First-principles data

Calculations on a Cd2HgSSe2(11-20) slab (space group P3m1) (8.5 Å thick film) with HSE yield an avg. NN distance r_NN of 2.553 Å, a distance between the top and bottom atomic planes of the slab of 7.075 Å and a minimum distance between any two atoms of 2.483 Å.